RPBE//rev-vdW-DF2 run on TiCl4* + H* → TiCl3* + HCl* on the Si-terminated C49-TiSi2(021) surface (lattice parameters a < c < b) (remark: the path may rise further; only an estimate, as no saddle converged; the top lies below the separated reactants or products) finished: Ea relative to separately adsorbed reactants = 0.65 eV
optB88-vdW//r2SCAN+rVV10 run on amorphous TiO2 with 4.1 OH/nm², reaction O-H* + Ru(acac)3 → O-Ru(acac)2* + Hacac (Ru(acac)3 = tris(acetylacetonato)ruthenium), 1.46 nm² cell (remark: r2SCAN+rVV10 missed its lab check on barriers; a lower, reacted state exists; one patch of a glass that a learned potential made; the saddle covers only part of the step) finished: activation energy from the adsorbed state = 1.22 eV
r2SCAN+rVV10 on rescaled rev-vdW-DF2 geometries run on Br in place of one Rh atom 3.7 Å below the Rh(100) surface (remark: the same calculation in rev-vdW-DF2 missed its lab check on pure metals) finished: E_sub (Br from HBr(g) − ½H2(g), Rh to Rh(s)) = 3.32 eV
scalar-relativistic PBE0 run on isolated neutral B–Co atom pair, lowest electronic state found, classical scattering by the repulsive part of the potential, by centre-of-mass energy (remark: not checked against measurements) finished: transport cross-section σtr at E = 100 eV = 1.70 Å², transport cross-section σtr at E = 300 eV = 0.981 Å², transport cross-section σtr at E = 1000 eV = 0.436 Å², transport cross-section σtr at E = 3000 eV = 0.176 Å²
DFT-r2SCAN run on Si-I, substitutional Te impurity adjacent to an interstitial F atom, charge +1, C3v symmetry, atom: the defect's F, with 1 Si as neighbours finished: single-atom spring constant k_max along the stiffest direction with all other atoms clamped = 17.8 eV/Å², intermediate principal value of the onsite force-constant tensor Φii (all other atoms clamped) = 4.98 eV/Å², minimum principal value of the onsite force-constant tensor Φii (all other atoms clamped) = 4.91 eV/Å²
ωB97M-V/SMD//B3LYP-D4 with no outer waters and a literature proton hydration energy run on the aqueous equilibrium [Ni(NH3)2(H2O)4]²⁺ ⇌ [Ni(NH3)2(OH)(H2O)3]⁺ + H⁺ (remark: this method missed its lab check; the method's mean absolute error on like measurements is 4.1 log units) finished: negative base-10 logarithm of the acid dissociation constant at 25 °C = 11.8, standard reaction free energy ΔG° at 25 °C = 67.3 kJ mol⁻¹
transition-state theory on r2SCAN+rVV10 run on SiOCH, modeled as methylated amorphous SiO2 with 2.8 Si-CH3 and 1.4 OH per nm², reaction [C4H7O2]* + Ru(EtCp)2 → EtCp* + [C4H7O2]Ru(EtCp) (Ru(EtCp)2 = bis(ethylcyclopentadienyl)ruthenium) at a full inhibitor layer of butanoic acid (bound by nPrCOOH + OH* → C4H7O2* + H2O; 0.7 per nm²), 1.45 nm² cell, gas at 10 Pa (remark: not checked against measurements; a higher saddle may lie on the way; from a constrained structure, not a true saddle; one patch of a glass that a learned potential made; the slab may have a lower form; with estimated vibrations) finished: log10(A / s⁻¹) for the reaction from the adsorbed state at 250 °C = 13.2, log10(k/s⁻¹) from the adsorbed state at 250 °C = -15.1
scalar-relativistic ωB97M-V run on isolated neutral F–La atom pair, lowest electronic state found, head-on collision, by centre-of-mass energy (remark: not checked against measurements) finished: classical turning point at 1 eV = 1.452 angstrom, classical turning point at 3 eV = 1.409 angstrom, classical turning point at 10 eV = 1.300 angstrom, classical turning point at 30 eV = 1.139 angstrom, classical turning point at 100 eV = 0.927 angstrom, classical turning point at 300 eV = 0.722 angstrom